We ran CCSD(T)//PBE0-D3(BJ) on the gas-phase reaction SiCl3OH → SiCl3O + H (remark: not checked against measurements) and found that its ΔrH(298 K) is 517.2 kJ/mol.
When a surface Ni atom (bonded to 6 Al and 4 Ni, and to W of the adsorbate; 0.1 Å below the adsorbate-free surface's top heavy atom) beside reacted W(CO)6 (split into C5O5W (on Al and Ni) and CO (on Ni)) on bare NiAl(110) surface (at a coverage of 1.08/nm²) is calculated with RPBE ΔSCF on r2SCAN+rVV10 geometries (remark: its lab check passed, but had no case like this; other products may be lower), the Ni 2p3/2 binding energy (referenced to the Fermi level, calibrated to one measured line) is 852.57 eV and the Ni 2p3/2 binding energy shift relative to the substrate peak is -0.30 eV.
When the reaction TiBr* → Ti* + Br* on Si-terminated TiSi(210) (axes b < c < a) is calculated with RPBE//rev-vdW-DF2, the forward barrier Ea,fwd, referenced to the adsorbed reactant is 1.17 eV.
We ran optB88-vdW//r2SCAN+rVV10 on the reaction RuCp2 → C10H9Ru* + H* (by C-H scission, with the H going to the surface's N; RuCp2 = bis(cyclopentadienyl)ruthenium) at a full inhibitor layer of butylphosphonic acid (bound by BuPO3H2 → PC4H10O3* + ½ H2; 5.6 per nm²) on bare TiN(100) surface (in-plane cell area 1.78 nm²) (remark: not checked against measurements; a surface atom is drawn up, over an unknown barrier; from a constrained structure, not a true saddle) and found that its apparent activation energy relative to the separated reactants is 14.16 eV and its change in transition-state energy due to the inhibitor (inhibited − uninhibited, most favorable site on each) is 13.85 eV.
We ran rev-vdW-DF2 on Mo3/Si0.5Ge0.5(100)-(2×1):H (one H per surface dimer atom) (putative ground state, reactive adsorption included) (remark: the same calculation in r2SCAN+rVV10 missed its lab check; an atom lies within the surface; it reacts with the surface, and a lower structure may well be missing) and found that its formation energy per atom relative to the bulk metal is 2.00 eV and its average binding energy per atom of the supported cluster, free-atom reference (positive = bound) is 4.76 eV.
We ran LAK on r2SCAN geometries on an O atom (bonded to 3 In and 1 Zn; 2.92 Å from the defect) at interstitial H (charge +1; as a hydroxyl; nearest metals Zn at 2.4 Å, Zn at 2.5 Å, Zn at 2.6 Å, Ga at 2.6 Å and In at 2.6 Å) in a-InGaZnO4 model prepared by cooling at 270 K/ps (remark: such values missed their lab check; a learned potential made the glass) and found that its oxygen-17 quadrupolar coupling C_Q is 2.50 MHz.
When the gas-phase reaction GaCl2(StBu) → GaCl2 + StBu is calculated with ωB97M(2)//PBE0-D3(BJ) (remark: not checked against measurements), the bond-breaking enthalpy at 298 K is 329.6 kJ/mol.
We ran PBE0-D3(BJ) on the gas-phase reaction Se(NHMe)2 → SeH(NHMe) + HN=CH2 and found that its magnitude of the imaginary vibrational frequency at the first-order saddle point is 681 cm⁻¹, its C-H distance of the breaking bond at the TS is 1.352 Å, its Se-N distance of the breaking bond at the TS is 2.442 Å and its Se···H separation in the TS structure for the nascent bond is 1.764 Å.
We ran r2SCAN+rVV10//rev-vdW-DF2 on conversion of the ring species cyclo[C(CH2CH2)CH(O)CHCHCHCH]* to cyclo[C(CHCH2)CH(O)CHCHCHCH]* with release of H* onto Ru(10-15) (remark: the same calculation in rev-vdW-DF2 missed its lab check) and found that its forward barrier Ea,fwd, referenced to the adsorbed reactant is 0.33 eV.
We ran PBEsol ΔSCF on r2SCAN+rVV10 geometries on a surface Si atom (bonded to 3 Co and 2 Si, and to N of the adsorbate; level with the adsorbate-free surface's top heavy atom; one of 2 alike) beside intact adsorbed SiH(NMe2)3 on Si-terminated bare CoSi2(111) surface (outermost trilayer Si-Co-Si) (at a coverage of 0.91/nm²) (remark: its lab check passed, but had no case like this; at best metastable, as a reacted form is lower) and found that its Si 2p3/2 binding energy (referenced to the Fermi level, calibrated to one measured line) is 99.58 eV and its Si 2p3/2 binding energy shift relative to the substrate peak is 0.01 eV.
We ran DFT-r2SCAN on an In atom (bonded to 5 O and 1 H; to 6 O without the defect; 2.14 Å from the defect) at an O vacancy holding one H (charge +1; as H on metal; the missing O was bonded to 3 In and 1 Zn; nearest metals Zn at 2.0 Å, In at 2.2 Å, In at 2.2 Å, In at 2.7 Å and Zn at 3.3 Å) in amorphous In-Zn oxide (In:Zn = 1:1) (remark: not checked against measurements; a learned potential made the glass; without the cell's charged background, about 0.2 eV higher per unit of positive charge; with the core hole its sign may differ) and found that its initial-state In 1s core-level shift (CLS) from the mean In binding energy in the defect-free film is 0.37 eV and its defect-induced initial-state shift in the In 1s binding energy of the same atom is 0.33 eV.
We ran r2SCAN + T-matrix and Boltzmann transport on a Cu interstitial defect in hexagonal GaN (BTE-RTA, T = 300 K, q = +1, n_def = 1e20 cm⁻³, carrier-phonon scattering not included) (remark: this method missed its lab check on dopants that give free carriers; the defect's scattering is probably a little low) and found that its upper cutoff frequency for 50% of the cumulative phonon thermal conductivity is 2.0 THz and its phonon mean free path at 50% cumulative thermal conductivity is 880 nm.
When an O atom (bonded to 4 In at 2.17 to 2.33 Å) in amorphous oxide with a metal composition of In:Ga:Zn = 4:1:1 (defect-free, melt-quenched sample 1) is calculated with DFT-r2SCAN (remark: such values missed their lab check; a learned potential made the glass), the oxygen-17 quadrupolar coupling C_Q is 2.42 MHz and the quadrupolar asymmetry parameter ηQ is 0.41.
When wurtzite GaN with Ca on 4.17% of the cation sites and Hf on 4.17% of the cation sites (stress-free, one quasi-random Ga44Ca2Hf2N48 cell) is calculated with DFT-r2SCAN (remark: the same calculation in HSE06 missed its lab check), the calculated Eg (counting any defect levels) is 2.24 eV.
We ran PBE0-D3(BJ)/SMD//B3LYP-D4 with 12 explicit outer waters on the solution-phase equilibrium CHO2⁻ + [Co(H2O)6]²⁺ ⇌ [Co(CHO2)(H2O)5]⁺ + H2O (solvent: water) (ligand, in any protonation state: formate) (remark: the same calculation in ωB97M-V/SMD missed its lab check; the method's mean absolute error on like measurements is 2.2 log units) and found that its lg K for complex formation at 25 °C is 3.3.
We ran DFT-PBEsol on erbium-doped Hf0.5Zr0.5O2 in the polar Pca2_1 phase, Er on 6.25% of cation sites with compensating V_O on 1.56% of O sites ((001) film, in-plane biaxial strain 0%, a single quasi-random Hf15Zr15Er2O63 configuration) (remark: not checked against measurements) and found that its mean strain-clamped static permittivity, electronic plus ionic is 24.0, its εzz^S (static, z along the film normal) is 25.3, its orientationally averaged ε∞ is 5.25, its static dielectric constant for E ∥ a (long axis), clamped cell is 21.0, its ε22^S (static) is 25.8 and its clamped static relative permittivity along the polar axis c is 25.3.
We ran r2SCAN+rVV10 on a free-standing (111) film of 5 cation layers cut from monoclinic (P21/c) Hf0.5Zr0.5O2 (Hf and Zr in alternate planes, with 2 × (O replaced by 2 F) on each face per 49 Å² cell) (remark: not checked against measurements) and found that its in-plane surface stress τ in the direction of the 7.29 Å cell vector (positive in tension) is 2.06 N/m, its surface stress perpendicular to the 7.29 Å cell edge (tensile positive) is 1.50 N/m and its absolute shear surface stress along the 7.29 Å lattice vector is 0.07 N/m.
When a C interstitial defect in wurtzite AlN [No. 186] is calculated with DFT-r2SCAN (remark: the spin is unsure; a lower state may be missing), the local magnetic moment on the C atom in charge state +1, within its PAW sphere is 0.17 Bohr magnetons, the local magnetic moment on the C atom in charge state 0, within its PAW sphere is 0.49 Bohr magnetons and the local magnetic moment on the C atom in charge state -1, within its PAW sphere is 0.23 Bohr magnetons.
When the aqueous cleavage of the W-O bond of WO2(OH)-OWO2OH (a cluster model of WO3) by NH2OH (by its O) (3 further explicit waters, etchant at 1 mol/L, a path on which the metal first binds the new group) is calculated with LC-ωPBE-D3(BJ)/SMD//B3LYP-D4 (remark: this method missed its lab check; no saddle was found, so a constrained structure stands in for it; in ωB97M-V/SMD it lies below a neighboring minimum, so is no barrier from that side; includes the metal's uptake of water; the metal may hold too few waters; forms with a further bridge, which can be much lower, were left out), the Gibbs free energy of TS3 (W-O bond cleavage) relative to the separated reactants at 25 °C is 0.5 kJ/mol.
We ran transition-state theory on HSE06-D3(BJ)//r2SCAN+rVV10 on the reaction Cl* + H* → HCl(g) (recombinative desorption) at neighbouring atoms of two dimers in one row (Ge-Cl and Ge-H) on otherwise clean Ge(001)-(2×1) with the first atom dimerised to one Sn atom (in-plane supercell area 2.56 nm²) (remark: r2SCAN+rVV10 missed its lab check on barriers; the products lie above the transition state) and found that its log10 of the rate coefficient for crossing the barrier, in s⁻¹, at 300 °C is 0.9, its log10 of the rate coefficient for crossing the barrier, in s⁻¹, at 400 °C is 2.7 and its log10 of the rate coefficient for crossing the barrier, in s⁻¹, at 500 °C is 4.0.
We ran detailed balance with unit sticking on r2SCAN+rVV10//rev-vdW-DF2 on NH3 on the (110) surface of molybdenum (remark: the same calculation in rev-vdW-DF2 missed its lab check on binding energies) and found that its log10 of the rate constant for desorption in s⁻¹ at 200 °C is 3.3, its log10 of the rate constant for desorption in s⁻¹ at 300 °C is 5.4 and its log10 of the rate constant for desorption in s⁻¹ at 400 °C is 6.8.
We ran rev-vdW-DF2 on SiN on the (211) surface of iridium and found that its q_Bader(ads) is 0.31 e, its work function change upon adsorption at one adsorbate per 1.09 nm² is -0.05 eV and its highest harmonic vibrational frequency of the adsorbate is 658 cm⁻¹.
When the gas-phase reaction SbMe3 + HF → SbMe2F + CH4 is calculated with CCSD(T)//PBE0-D3(BJ) (remark: not checked against measurements), the ΔH_rxn at 298 K is -73.1 kJ/mol.
When Sn on Ta's site at the 1/2⟨111⟩ edge dislocation in Ta [Im-3m] (Burgers vector 1/2⟨111⟩, line along ⟨112⟩, glide plane (110), one defect per 8.0 Å of line) is calculated with DFT-PBEsol, the shortest interatomic distance to Sn at the core is 2.86 Å, the q_Löwdin(Sn) at the dislocation core is -0.36 e, the separation between the most favourable binding site and the centre of the dislocation core is 1.9 Å and the percentage excess in Voronoi volume at its preferred site in the pristine core is 11.5 %.
We ran LC-ωPBE-D3(BJ)/SMD//B3LYP-D4 on the aqueous cleavage of the Ge-Si bond of Ge(SiH3)(OH)2-SiH3 (a cluster model of SiGe) by OH⁻ with N(CH3)4⁺ (3 further explicit waters, etchant at 1 mol/L, its parts already together, associative path) (remark: this method missed its lab check) and found that its Gibbs free energy of the reactant complex relative to the separated reactants at 25 °C is -0.1 kJ/mol, its free energy of TS1 with respect to the isolated reactants at 25 °C (Ge–O formation with 2 H transfers) is 33.9 kJ/mol, its ΔG for forming the first intermediate, an adduct, from the separate reactants at 25 °C is 19.8 kJ/mol, its Gibbs free energy of TS2 (Ge–Si bond cleavage) relative to the separated reactants at 25 °C is 78.7 kJ/mol, its second-intermediate free energy referenced to the free reactants (bond broken, entering group bonded to the centre, 25 °C) is 69.1 kJ/mol and its TS3 free energy referenced to the free reactants (H transfer, 25 °C) is 76.9 kJ/mol.
We ran scalar-relativistic LDA on the Na + Tc system (two neutral atoms in free space) (vs. Ecm, classical scattering on the repulsive part of V(r), lowest state found) (remark: not checked against measurements) and found that its cross section for momentum transfer at an energy of 100 eV is 3.36 Å², its cross section for momentum transfer at an energy of 300 eV is 1.92 Å², its cross section for momentum transfer at an energy of 1000 eV is 0.955 Å² and its cross section for momentum transfer at an energy of 3000 eV is 0.451 Å².
When the initial uptake of (benzene)(1,3-cyclohexadiene)ruthenium after the inhibitor (dimethylamino)trimethylsilane (100 Pa; a full layer wherever it stays) on adsorbate-free Ru(0001) against model SiOCH (methylated a-SiO2, 2.8 Si-bound CH3 and 1.4 OH per square nanometre) (precursor pressure of 10 Pa) is calculated with transition-state theory on r2SCAN+rVV10 (no better than guessing on published processes) (remark: this method missed its lab check on sticking probabilities; first steps on ideal surfaces, not a film's selectivity; one patch of a glass that a learned potential made; the slab may have a lower form; this approach missed its lab check on selectivity; uptake on Ru(0001) may be too high; uptake on SiOCH may be too low), the log10 of the Ru(0001)/SiOCH uptake rate ratio at 150 °C is 20.1.
When the gas-phase dissociative electron attachment e⁻ + GaEt2Cl → GaEtCl + C2H5⁻ is calculated with CCSD(T)//ωB97X-D3(BJ) (remark: not checked against measurements), the thermodynamic threshold (T = 0 K) is 3.24 eV.
We ran r2SCAN+rVV10 on the etch step (*O)GeF3 + HF(g) → *OH + GeF4(g) (HF breaking the last Ge-O back bond; once the site has reacted with 2 HF; Ge in place of the reacting Si atom; the site also has a dative bond to *OH) on hydroxylated (101) face of α-cristobalite (SiO2) bearing 4.9 Q³ silanols per nm² (A_cell = 1.63 nm²) (remark: the reference surface relaxed to a lower form) and found that its bond length d_O–H in the product for the bond formed in the reaction is 0.97 Å.
We ran r2SCAN + Kubo-Greenwood on PBEsol geometries on O atoms dispersed at random in the lattice interstices of Al2Cu [No. 140] (6.2 defects per 100 lattice sites, static lattice, directionally averaged) (remark: not checked against measurements) and found that its ρ0 is 41.2 μΩ-cm and its ρ_res/c (c = defect concentration) is 6.7 μΩ cm per % of sites.
When the reaction C2H5O* → C2H4 + OH* at a full inhibitor layer of ethanol (bound by EtOH + OH* → C2H5O* + H2O; 3.4 per nm²) on amorphous MoO3 with 4.1 OH/nm² (model of the native oxide on Mo) (in-plane cell area 1.46 nm²) is calculated with rev-vdW-DF2//r2SCAN+rVV10 (remark: r2SCAN+rVV10 missed its lab check on layers' densities and losses; one patch of a glass that a learned potential made), the energy of reaction to the separated products is 0.95 eV.
We ran optB88-vdW//rev-vdW-DF2 on CH3C adsorbed on Rh(211) (slab cell with a surface area of 1.07 nm²) (remark: the surface itself rearranges; a forced packing, past saturation) and found that its average formation energy per adsorbed species at 13.1 per square nanometre, relative to CH4 and H2 in the gas phase is 2.68 eV.